Formula	System	Method	Remark	Result
bare W(110)	inhibitor layer of butylamine (bound by BuNH2 → C4H10N* + ½ H2), 1.48 nm² cell	r2SCAN+rVV10	this method missed its lab check on layers' densities and losses; this form may be reached only by further steps	reaction energy per added molecule from 4 to 4.7 per nm² -1.37 eV; reaction energy per added molecule from 4.7 to 5.4 per nm² -1.46 eV; reaction energy per added molecule from 5.4 to 6.1 per nm² -0.90 eV; reaction energy per added molecule from 6.1 to 6.7 per nm² 1.07 eV
clean copper (111) surface	inhibitor layer of aniline (bound by aniline → C6H6N* + ½ H2), supercell area of 1.48 nm²	rev-vdW-DF2//r2SCAN+rVV10	r2SCAN+rVV10 missed its lab check on layers' densities and losses	reaction energy per added molecule from 0 to 0.7 per nm² -0.10 eV; reaction energy per added molecule from 0.7 to 1.3 per nm² -0.05 eV; reaction energy per added molecule from 1.3 to 2 per nm² -0.12 eV; reaction energy per added molecule from 2 to 2.7 per nm² -0.22 eV; reaction energy per added molecule from 2.7 to 3.4 per nm² -0.14 eV; reaction energy per added molecule from 3.4 to 4 per nm² -0.34 eV
a-SiO2 with an OH site density of 4.1 sites/nm²	inhibitor layer of tris(dimethylamino)(methyl)silane (bound by SiMe(NMe2)3 + H* → SiC5H15N2* + C2H7N), supercell area of 1.45 nm²	HSE06-D3(BJ)//r2SCAN+rVV10	r2SCAN+rVV10 missed its lab check on layers' densities and losses; one patch of a glass that a learned potential made; the slab has a lower form	reaction energy per added molecule from 0 to 0.7 per nm² -1.50 eV; reaction energy per added molecule from 0.7 to 1.4 per nm² -1.28 eV; reaction energy per added molecule from 1.4 to 2.1 per nm² -0.71 eV
a-Al2O3 with an OH site density of 7.2 sites/nm²	inhibitor layer of butyl(dimethylamino)dimethylsilane (bound by SiMe2(nBu)(NMe2) + H* → SiC6H15* + C2H7N), supercell area of 1.11 nm²	optB88-vdW//r2SCAN+rVV10	r2SCAN+rVV10 missed its lab check on layers' densities and losses; one patch of a glass that a learned potential made; the slab has a lower form	reaction energy per added molecule from 0 to 0.9 per nm² -1.49 eV; reaction energy per added molecule from 0.9 to 1.8 per nm² -1.46 eV; reaction energy per added molecule from 1.8 to 2.7 per nm² -1.08 eV; reaction energy per added molecule from 2.7 to 3.6 per nm² -0.34 eV
adsorbate-free monoclinic HfO2(001) surface	ordered monolayer of the phosphonic acid C10H6F17O3P (R-PO(OH)2 → RPO3H* + H*, R = 1H,1H,2H,2H-perfluorodecyl, H* on a surface anion)	r2SCAN+rVV10 on rev-vdW-DF2 geometries	not checked against measurements; a small difference, which magnifies errors; at one density or more, includes a rearrangement of the surface; at one density or more, protons moved, so the layer isn't quite the equation's product	differential reaction energy per molecule from 2.53 to 3.79 molecules/nm² (negative = favorable) -3.8 eV
clean molybdenum (110) surface	inhibitor layer of acetic acid (bound by AcOH → C2H3O* + O* + ½ H2), supercell area of 1.54 nm²	RPBE//r2SCAN+rVV10	r2SCAN+rVV10 missed its lab check on layers' densities and losses; the first product reacted further	reaction energy per added molecule from 3.9 to 4.6 per nm² -0.16 eV
clean ruthenium (0001) surface	inhibitor layer of (diethylamino)trimethylsilane (bound by SiMe3(NEt2) → SiC7H18N* + ½ H2), supercell area of 1.57 nm²	rev-vdW-DF2//r2SCAN+rVV10	r2SCAN+rVV10 missed its lab check on layers' densities and losses; a molecule has in effect broken	reaction energy per added molecule from 0 to 0.6 per nm² -1.50 eV; reaction energy per added molecule from 0.6 to 1.3 per nm² -0.53 eV